We ran PBEsol on HSE06 geometries on the vacancy–H complex (V_{Ga}–H_{i}) in β-gallium oxide in C2/m, No. 12 (charge -1, spin 1/2, on the Ga site with 4 O at a mean 1.84 Å, about Cs symmetry, nucleus: H with 1 O at 0.97 Å, part of the defect, 6.45 Å from the atom with the most spin) and found that its ¹H Fermi contact coupling is -0.03 MHz, its T(¹H) (A∥ = A_iso + 2T) is 0.38 MHz and its N↑ − N↓ in the atom's Voronoi cell is 0.000 electrons.
When the Zr–H complex (Zr_{Si}–H_{i}) in α-quartz silica in P3_221, No. 154 (charge 0, spin 1/2, about C1 symmetry, nucleus: H with 1 O at 0.98 Å, part of the defect, 2.86 Å from the atom with the most spin) is calculated with hybrid DFT (HSE06) (remark: this charge is never the stable one), the ¹H Fermi contact coupling is 58.9 MHz, the T(¹H) (A∥ = A_iso + 2T) is 2.19 MHz, the N↑ − N↓ in the atom's Voronoi cell is 0.023 electrons and the spin-up minus spin-down s occupation in the atom's PAW sphere is 0.014 electrons.
When the Sn–H complex (Sn_{Si}–H_{i}) in silicon (charge 0, spin 1/2, about C3v symmetry, nucleus: H with 1 Si at 1.56 Å, part of the defect, 4.39 Å from the atom with the most spin) is calculated with PBEsol on HSE06 geometries (remark: this charge is never the stable one; sensitive to the k-mesh; rough, as it's sensitive to the k-mesh), the ¹H Fermi contact coupling is 63.5 MHz and the T(¹H) (A∥ = A_iso + 2T) is 0.20 MHz.
When the H–O complex (H_{i}–O_{i}) in IGZO in P2/m, No. 10 (Ga and Zn ordered in rows, charge 0, spin 1/2, about C1 symmetry, nucleus: H with 1 O at 0.97 Å, part of the defect, 2.7 Å from the atom with the most spin) is calculated with PBEsol on HSE06 geometries (remark: this charge is never the stable one), the ¹H Fermi contact coupling is -9.46 MHz, the T(¹H) (A∥ = A_iso + 2T) is 8.74 MHz and the N↑ − N↓ in the atom's Voronoi cell is 0.007 electrons.
When the vacancy–H complex (V_{C}–H_{i}) in 3C-silicon carbide (3C polytype, charge 0, spin 1/2, about C2v symmetry, nucleus: H with 2 Si at 1.63 to 1.66 Å, part of the defect, 1.63 Å from the atom with the most spin) is calculated with PBEsol on HSE06 geometries (remark: another electronic state than HSE06's), the ¹H Fermi contact coupling is -2.23 MHz, the T(¹H) (A∥ = A_iso + 2T) is 0.23 MHz and the N↑ − N↓ in the atom's Voronoi cell is 0.010 electrons.
We ran PBEsol on HSE06 geometries on the H–H complex (H_{i}–H_{i}) in monoclinic zirconia (charge -1, spin 1/2, about C1 symmetry, nucleus: H with 1 O at 0.98 Å and 1 Zr at 2.40 Å, part of the defect, 2.4 Å from the atom with the most spin) (remark: this charge is never the stable one) and found that its ¹H Fermi contact coupling is 11.9 MHz, its T(¹H) (A∥ = A_iso + 2T) is 1.83 MHz and its N↑ − N↓ in the atom's Voronoi cell is 0.014 electrons.
We ran DD-PBE0 on HSE06 geometries on the O–H complex (O_{N}–H_{i}) in disilicon dinitride oxide in Cmc2_1, No. 36 (charge -1, spin 1/2, about C1 symmetry, nucleus: H with 1 Si at 1.47 Å, part of the defect, 2.75 Å from the atom with the most spin) (remark: this charge is never the stable one) and found that its ¹H Fermi contact coupling is 63.8 MHz, its T(¹H) (A∥ = A_iso + 2T) is 4.05 MHz and its N↑ − N↓ in the atom's Voronoi cell is 0.084 electrons.
When interstitial H (H_{i}) in zinc-blende Si0.5Ge0.5 (an ordered alloy, charge 0, spin 1/2, about C3v symmetry, nucleus: H with 1 Si at 1.58 Å, part of the defect, 4.33 Å from the atom with the most spin) is calculated with r²SCAN on HSE06 geometries (remark: this charge is never the stable one; probably depends on the cell's size; sensitive to the k-mesh; rough, as it's sensitive to the k-mesh), the ¹H Fermi contact coupling is 62.3 MHz and the T(¹H) (A∥ = A_iso + 2T) is -0.02 MHz.
We ran r²SCAN on HSE06 geometries on N on O's site next to interstitial H in monoclinic HfO2 in P21/c (charge -1, spin 1/2, on the O site with 3 Hf at a mean 2.08 Å, about C1 symmetry, nucleus: H with 1 N at 1.03 Å and 2 Hf at 2.39 to 2.48 Å, part of the defect, 2.39 Å from the atom with the most spin) (remark: this charge is never the stable one) and found that its ¹H Fermi contact coupling is 6.48 MHz, its T(¹H) (A∥ = A_iso + 2T) is 1.66 MHz and its N↑ − N↓ in the atom's Voronoi cell is 0.010 electrons.
When the P–H complex (P_{Si}–H_{i}) in β-silicon nitride (charge +1, spin 1/2, about C1 symmetry, nucleus: H with 5 N at 2.41 to 2.75 Å and 3 Si at 2.66 to 2.70 Å, part of the defect and with the most spin) is calculated with r²SCAN on HSE06 geometries (remark: this charge is never the stable one), the ¹H Fermi contact coupling is 1377 MHz, the T(¹H) (A∥ = A_iso + 2T) is 1.13 MHz and the N↑ − N↓ in the atom's Voronoi cell is 0.795 electrons.
When C on O's site next to interstitial H in alpha-Al2O3 in R-3c (charge 0, spin 1/2, about C1 symmetry, nucleus: H with 1 C at 1.09 Å and 1 Al at 1.86 Å, part of the defect, 1.09 Å from the atom with the most spin) is calculated with r²SCAN on HSE06 geometries, the ¹H Fermi contact coupling is -26.2 MHz, the T(¹H) (A∥ = A_iso + 2T) is -18.1 MHz and the N↑ − N↓ in the atom's Voronoi cell is 0.061 electrons.
We ran hybrid DFT (HSE06) on interstitial H (H_{i}) in gallium nitride (charge 0, spin 1/2, about C3v symmetry, nucleus: H with 3 Ga at 2.05 Å and 3 N at 2.14 Å, part of the defect and with the most spin) (remark: this charge is never the stable one) and found that its ¹H Fermi contact coupling is 1179 MHz, its T(¹H) (A∥ = A_iso + 2T) is 0.78 MHz, its N↑ − N↓ in the atom's Voronoi cell is 0.569 electrons, its spin-up minus spin-down s occupation in the atom's PAW sphere is 0.309 electrons and its Np↑ − Np↓ in the atom's PAW sphere is 0.001 electrons.
We ran DD-PBE0 on HSE06 geometries on interstitial H next to interstitial H in h-BN in P63/mmc (at the measured lattice, charge -1, spin 1/2, about C2h symmetry, nucleus: H with 1 H at 0.97 Å and 1 B at 1.41 Å, part of the defect and with the most spin, mean of 2 alike) (remark: this charge is never the stable one) and found that its ¹H Fermi contact coupling is 300 MHz, its T(¹H) (A∥ = A_iso + 2T) is 20.3 MHz and its N↑ − N↓ in the atom's Voronoi cell is 0.207 electrons.
When the vacancy–H complex (V_{N}–H_{i}) in aluminum nitride (charge +1, spin 1/2, about C1 symmetry, nucleus: H with 2 Al at 1.76 to 1.79 Å, part of the defect, 2.47 Å from the atom with the most spin) is calculated with DD-PBE0 on HSE06 geometries (remark: this charge is never the stable one), the ¹H Fermi contact coupling is 132 MHz, the T(¹H) (A∥ = A_iso + 2T) is 9.07 MHz and the N↑ − N↓ in the atom's Voronoi cell is 0.196 electrons.
We ran DD-PBE0 on HSE06 geometries on interstitial C next to interstitial H in C in Fd-3m (charge 0, spin 1/2, about Cs symmetry, nucleus: H with 1 C at 1.01 Å, part of the defect, 1.8 Å from the atom with the most spin) and found that its ¹H Fermi contact coupling is 3.83 MHz, its T(¹H) (A∥ = A_iso + 2T) is 6.02 MHz and its N↑ − N↓ in the atom's Voronoi cell is 0.002 electrons.
We ran r²SCAN on HSE06 geometries on interstitial H (H_{i}) in magnesium oxide (charge 0, spin 1/2, about Td symmetry, nucleus: H with 4 Mg at 1.86 to 1.87 Å and 4 O at 1.92 to 1.93 Å, part of the defect and with the most spin) (remark: this charge is never the stable one) and found that its ¹H Fermi contact coupling is 1215 MHz, its T(¹H) (A∥ = A_iso + 2T) is 0.00 MHz and its N↑ − N↓ in the atom's Voronoi cell is 0.494 electrons.